r²SCAN on HSE06 geometries gives a Ge substitutional on N in wurtzite AlN (charge +1, spin 1, about Cs symmetry, nucleus: N with 4 Al at 1.87 to 1.91 Å, 3.14 Å from the atom with the most spin, mean of 2 alike) (remark: in a test radical the isotropic part was over 25% off the all-electron value) an isotropic hyperfine parameter A_iso of ¹⁴N of 7.69 MHz and a dipolar hyperfine coupling T of ¹⁴N (A∥ = A_iso + 2T) of 2.18 MHz. r²SCAN on HSE06 geometries gives a complex of a Mg substitutional on Ga and the N vacancy in wurtzite GaN in P6₃mc (charge +1, spin 1/2, about Cs symmetry, nucleus: N with 4 Ga at 1.90 to 1.97 Å, 1.9 Å from the atom with the most spin, mean of 2 alike) (remark: this charge is never the stable one; in a test radical the isotropic part was over 25% off the all-electron value) an isotropic hyperfine parameter A_iso of ¹⁴N of 6.37 MHz and a dipolar hyperfine coupling T of ¹⁴N (A∥ = A_iso + 2T) of 1.74 MHz. r²SCAN on HSE06 geometries predicts that a Fe substitutional on Si in sinoite (Si₂N₂O) (charge -1, spin 5/2, about C1 symmetry, nucleus: N with 2 Si at 1.67 to 1.68 Å and 1 Fe at 1.89 Å, 1.89 Å from the atom with the most spin) (remark: in a test radical the isotropic part was over 25% off the all-electron value) has an isotropic hyperfine parameter A_iso of ¹⁴N of 5.32 MHz and a dipolar hyperfine coupling T of ¹⁴N (A∥ = A_iso + 2T) of -0.90 MHz. r²SCAN on HSE06 geometries gives Cr on Si's site in β-Si3N4 in P63/m (charge +1, spin 1/2, about Cs symmetry, nucleus: N with 2 Si at 1.76 to 1.77 Å and 1 Cr at 1.77 Å, 1.77 Å from the atom with the most spin, mean of 3 alike) (remark: in a test radical the isotropic part was over 25% off the all-electron value) an isotropic hyperfine parameter A_iso of ¹⁴N of -8.12 MHz and a dipolar hyperfine coupling T of ¹⁴N (A∥ = A_iso + 2T) of -3.04 MHz. r²SCAN on HSE06 geometries gives a C substitutional on B in zinc-blende BN (charge 0, spin 1/2, about C3v symmetry, nucleus: N with 3 B at 1.49 Å, 2.04 Å from the atom with the most spin) (remark: this charge is never the stable one; in a test radical the isotropic part was over 25% off the all-electron value) an isotropic hyperfine parameter A_iso of ¹⁴N of 79.6 MHz and a dipolar hyperfine coupling T of ¹⁴N (A∥ = A_iso + 2T) of 10.3 MHz. HSE gives a complex of a C substitutional on O and a N substitutional on O in α-Al₂O₃ (charge +1, spin 1, about C1 symmetry, nucleus: N with 1 C at 1.37 Å and 3 Al at 1.90 to 2.05 Å, part of the defect, 1.37 Å from the atom with the most spin) (remark: the ground state is unsure) an isotropic hyperfine parameter A_iso of ¹⁴N of 3.14 MHz, a dipolar hyperfine coupling T of ¹⁴N (A∥ = A_iso + 2T) of 5.54 MHz, a quadrupolar coupling constant C_Q for nitrogen-14 of 1.78 MHz, a η of 0.85, a ∫(ρ↑ − ρ↓) dV over the atom's Voronoi cell of 0.371 electrons and a net s-electron spin within the atom's projector augmented-wave sphere of 0.007 electrons.